| Formula | Space group | Functional | Remark | Result |
|---|---|---|---|---|
| C19H14O3 | P-1 | r²SCAN+rVV10 | - | VB1–VB2 splitting 0.18 eV |
| Zr2ZnN | R-3m | r2SCAN | - | CIELAB lightness 80; CIE 1976 a* coordinate -4; b* 10; CIELAB chroma C* 10 |
| PdBi4 | P4/nbm | r²SCAN+rVV10 | - | occupation n_4d per Pd atom 9.3; centroid of the occupied Pd 4d PDOS (E_F = 0) -3.44 eV; occupation n_6s per Bi atom 1.9; centroid of the occupied Bi 6s PDOS (E_F = 0) -10.94 eV; occupation n_6p per Bi atom 3.0; centroid of the occupied Bi 6p PDOS (E_F = 0) -3.05 eV |
| Zn2FeWO6 | P1 | r²SCAN+U | - | 24 component of the elastic stiffness tensor in Voigt notation 2.3 GPa; 25 component of the elastic stiffness tensor in Voigt notation -5.3 GPa; 26 component of the elastic stiffness tensor in Voigt notation 2.3 GPa; 34 component of the elastic stiffness tensor in Voigt notation -0.2 GPa; 35 component of the elastic stiffness tensor in Voigt notation -8.7 GPa; 36 component of the elastic stiffness tensor in Voigt notation -3.3 GPa |
| MnAuGa | P-6m2 | r2SCAN | - | occupation n_3d per Mn atom 5.5; centroid of the occupied Mn 3d PDOS (E_F = 0) -3.44 eV; occupation n_5d per Au atom 9.6; centroid of the occupied Au 5d PDOS (E_F = 0) -5.42 eV; occupation n_4s per Ga atom 1.3; centroid of the occupied Ga 4s PDOS (E_F = 0) -6.96 eV |
| Sr2Ag3Ga4Al | P-4m2 | r2SCAN | - | magnitude of the Al quadrupole coupling constant 3.46 MHz; highest zero-field quadrupole resonance frequency of the Al nuclei 1.04 MHz |
| AgReCl4 | P-1 | HSE06 | - | calculated energy gap 2.40 eV |
| K2BaPaTe4 | P2/m | r²SCAN+rVV10 shifted to the HSE06 gap | - | principal index of refraction at λ = 589 nm with vibration direction 36° from c 2.29; b-axis refractive index at 589 nm 2.47; refractive index n at 17° from [100] (λ = 589 nm) 2.48 |
| Sc5HfC4 | C2/m | r2SCAN | - | 44 component of the elastic stiffness tensor in Voigt notation 74.2 GPa; 55 component of the elastic stiffness tensor in Voigt notation 72.3 GPa; 66 component of the elastic stiffness tensor in Voigt notation 97.8 GPa; 15 component of the elastic stiffness tensor in Voigt notation -1.9 GPa; 25 component of the elastic stiffness tensor in Voigt notation -4.1 GPa; 35 component of the elastic stiffness tensor in Voigt notation -1.2 GPa |
| ScIrCuSi2 | I-4m2 | r2SCAN | - | spectral reflectance R(λ) at 450 nm 43 %; spectral reflectance R(λ) at 550 nm 52 %; spectral reflectance R(λ) at 633 nm 54 %; spectral reflectance R(λ) at 650 nm 54 % |
| Mg3GaBi2 | C2/m | r²SCAN+rVV10 | - | CIELAB lightness 83; CIE 1976 a* coordinate -2; b* -3; CIELAB chroma C* 4 |
| C17H17O5P | P21 | r²SCAN+rVV10 | - | electron effective mass m_n* (density of states) 19 m_e; effective conduction band density of states (300 K) 2e+21 cm^-3; gap to the next-higher conduction band 0.00 eV; effective hole mass 5.9 m_e; density-of-states mass m_d* for holes 5.2 m_e; 300 K effective density of valence-band states N_V 3e+20 cm^-3 |
| Zr3NiRhAuZn3 | P-6 | r2SCAN | - | enthalpy of formation -0.56 eV atom⁻¹ |
| NaGa3Te5 | R32 | r²SCAN+rVV10 | - | electron effective mass m_n* (density of states) 3.0 m_e; effective conduction band density of states (300 K) 1.3e+20 cm^-3; gap to the next-higher conduction band 0.01 eV; effective hole mass 1.3 m_e; density-of-states mass m_d* for holes 2.2 m_e; 300 K effective density of valence-band states N_V 8e+19 cm^-3 |
| ZrAl3-type Pd3In | I4/mmm | r2SCAN | - | Pd 4d projected DOS at the Fermi level (states/eV per Pd atom) 0.15; In 5s projected DOS at the Fermi level (states/eV per In atom) 0.085; In 5p projected DOS at the Fermi level (states/eV per In atom) 0.13 |
| PtZn2 | Cmcm | r2SCAN | - | 11 component of the elastic stiffness tensor in Voigt notation 201 GPa; 12 component of the elastic stiffness tensor in Voigt notation 126 GPa; 13 component of the elastic stiffness tensor in Voigt notation 148 GPa; 22 component of the elastic stiffness tensor in Voigt notation 206 GPa; 23 component of the elastic stiffness tensor in Voigt notation 119 GPa; 33 component of the elastic stiffness tensor in Voigt notation 217 GPa |
| LiAuF6 | R-3 | r2SCAN | - | average partial charge on lithium by Bader partitioning 0.93 e; average partial charge on gold by Bader partitioning 2.25 e; average partial charge on fluorine by Bader partitioning -0.53 e |
| Rb2K3BaBr6 | C2/m | r²SCAN+rVV10 | - | average partial charge on rubidium by Bader partitioning 0.81 e; average partial charge on potassium by Bader partitioning 0.83 e; average partial charge on barium by Bader partitioning 1.20 e; average partial charge on bromine by Bader partitioning -0.88 e |
| RbErSnTe3 | P21/m | r²SCAN+rVV10 shifted to the HSE06 gap | 4f levels left out | calculated E_onset − E_g 0.12 eV; optical absorption edge at 10 μm⁻¹ (direct transitions only) 1.77 eV; photovoltaic efficiency limit of a 0.5 μm film from direct optical transitions 29.2 % |
| LaNiPdP2 | P4/nmm | r2SCAN | - | shortest Ni–P distance 2.32 angstrom; shortest Pd–P distance 2.52 angstrom; shortest La–P distance 3.07 angstrom |
| Mg3Cu7Si4 | C2/m | r2SCAN | - | average partial charge on magnesium by Bader partitioning 1.64 e; average partial charge on copper by Bader partitioning -0.42 e; average partial charge on silicon by Bader partitioning -0.49 e |
| Te6O11Cl2 | Cmcm | r²SCAN+rVV10 | - | m_e* 1.70 m_e |
| RbHg2TcBr8 | P-1 | r²SCAN+rVV10 | - | magnitude of the Tc quadrupole coupling constant 51.8 MHz; highest zero-field quadrupole resonance frequency of the Tc nuclei 8.61 MHz |
| K3FeO4 | Pnma | r²SCAN+U | - | 300 K effective density of valence-band states N_V 1.2e+20 cm^-3; energy separation to the next valence band of the same spin 0.00 eV; E_VBM − E_VBM(opposite spin) 1.19 eV |
| Ba3Rh2Zn4 | C2/m | r2SCAN | - | ε″ (interband, 0.5 eV) 64; ε″ (interband, 0.75 eV) 37; ε″ (interband, 1 eV) 26; ε″ (interband, 1.25 eV) 22; ε″ (interband, 1.5 eV) 20; ε″ (interband, 2 eV) 16 |
| BaCm2Si3O10 | P21/m | r2SCAN | - | calculated minimum direct band gap 4.14 eV |
| Mg6Rh | Cmcm | r2SCAN | - | spectral reflectance R(λ) at 450 nm 70 %; spectral reflectance R(λ) at 550 nm 67 %; spectral reflectance R(λ) at 633 nm 68 %; spectral reflectance R(λ) at 650 nm 69 % |
| In2NbCl4F2 | C2/m | r²SCAN+rVV10 | - | magnitude of the Nb quadrupole coupling constant 32.0 MHz; highest zero-field quadrupole resonance frequency of the Nb nuclei 5.33 MHz; EFG V_zz (Cl) 7.07 ×10²¹ V/m²; Cl-site field-gradient asymmetry parameter 0.28; magnitude of the Cl quadrupole coupling constant 14.0 MHz; highest zero-field quadrupole resonance frequency of the Cl nuclei 7.07 MHz |
| WNi3Rh2 | Cmmm | r2SCAN | - | atomic volume 12.4 Å³/atom |
| LiBiBO3 | P-1 | r2SCAN | - | EFG V_zz (Li) -0.102 ×10²¹ V/m²; Li-site field-gradient asymmetry parameter 0.94; magnitude of the Li quadrupole coupling constant 0.098 MHz; highest zero-field quadrupole resonance frequency of the Li nuclei 0.056 MHz; EFG V_zz (Bi) -123 ×10²¹ V/m²; Bi-site field-gradient asymmetry parameter 0.32 |
| K2Co2PdO6 | C2/m | r²SCAN+U | - | magnitude of the Co quadrupole coupling constant 8.70 MHz; highest zero-field quadrupole resonance frequency of the Co nuclei 1.86 MHz |
| LiCeEuSe3 | Cmcm | r²SCAN+rVV10 | - | E_hull 60 meV atom⁻¹; cohesive energy 4.77 eV atom⁻¹; density 5.75 g/cm³ |